Compound, System, Functional, Remark, Result
antipolar orthorhombic (Pbca) Hf0.5Zr0.5O2 with Ge on 6.25% of the cation sites, "clamped to the polar phase's (111) plane at 0% biaxial strain, in its own lowest orientation, one quasi-random Hf15Zr15Ge2O64 cell", r2SCAN+rVV10, -, effective coordination number of germanium 5.7; average length of bonds to Ge 1.950 Å; effective coordination number of hafnium 6.8; average length of bonds to Hf 2.137 Å; effective coordination number of zirconium 6.8; average length of bonds to Zr 2.150 Å
t-ZrO2 (space group P42/nmc) with 3.12% Ge on cation sites and 3.12% uncompensated V_O per O site, "zero external stress, random alloy modelled by one Zr31GeO62 SQS", r2SCAN+rVV10, -, effective coordination number of germanium 2.3; average length of bonds to Ge 2.057 Å; effective coordination number of zirconium 6.5; average length of bonds to Zr 2.147 Å; effective coordination number of oxygen 3.3; average length of bonds to O 2.148 Å
polar orthorhombic (Pca21) ZrO2 with Ge on 6.25% of the cation sites, "clamped to the polar phase's (001) plane at -2% biaxial strain, in its own lowest orientation, one quasi-random Zr30Ge2O64 cell", r2SCAN+rVV10, -, effective coordination number of germanium 5.6; average length of bonds to Ge 1.920 Å; effective coordination number of zirconium 6.5; average length of bonds to Zr 2.137 Å; effective coordination number of oxygen 3.2; average length of bonds to O 2.117 Å
"tetragonal (P42/nmc) ZrO2 with Ge on 12.5% of the cation sites, the dopants occupying adjacent cation planes in turn, normal to the c axis of the polar phase", "Zr28Ge4O64 periodic cell, no epitaxial constraint, relaxed lattice", r2SCAN+rVV10, -, effective coordination number of germanium 4.0; average length of bonds to Ge 1.786 Å; effective coordination number of zirconium 6.6; average length of bonds to Zr 2.149 Å; effective coordination number of oxygen 2.8; average length of bonds to O 2.066 Å
(101)-oriented TiO2/GeO2 superlattice in the rutile structure, "P21/c phase, 1/1 cation-layer periodicity, no external stress", r2SCAN+rVV10, not checked against measurements, Ge effective coordination number 6; largest germanium shift from the ideal position 0.00 Å; largest oxygen shift from the ideal position 0.06 Å
Ge-doped polar orthorhombic (Pca2_1) Hf0.5Zr0.5O2 with Ge on 3.12% of the cation sites and uncompensated vacancies on 1.56% of the O sites, "zero external stress, random alloy modelled by one Zr16Hf15GeO63 SQS", r2SCAN+rVV10, -, effective coordination number of germanium 3.5; average length of bonds to Ge 2.025 Å; effective coordination number of hafnium 6.7; average length of bonds to Hf 2.128 Å; effective coordination number of zirconium 6.7; average length of bonds to Zr 2.143 Å
ZrO2:Ge (6.25 cat%) in the monoclinic P21/c phase, "zero external stress, random alloy modelled by one Zr30Ge2O64 SQS", r2SCAN+rVV10, -, effective coordination number of germanium 5.5; average length of bonds to Ge 1.921 Å; effective coordination number of zirconium 6.5; average length of bonds to Zr 2.132 Å; effective coordination number of oxygen 3.3; average length of bonds to O 2.117 Å
"P21/c Hf0.5Zr0.5O2 co-doped with 6.25% Y and 3.12% Ge on the cation sublattice, charge-compensated by vacancies on 1.56% of O sites", "zero external stress, random alloy modelled by one Zr15Hf14Y2GeO63 SQS", r2SCAN+rVV10, -, effective coordination number of germanium 4.7; average length of bonds to Ge 1.857 Å; effective coordination number of oxygen 3.3; average length of bonds to O 2.122 Å